DFT results

1. CuNiTa (P-6m2, no. 187): PBEsol c13 120.3 GPa, c33 395.6 GPa, c44 56.70 GPa, Poisson's ratio (Voigt–Reuss–Hill average) 0.335, polycrystalline longitudinal elastic wave velocity vl 4.983 km s⁻¹, transverse wave speed cT in a polycrystalline solid 2.482 km s⁻¹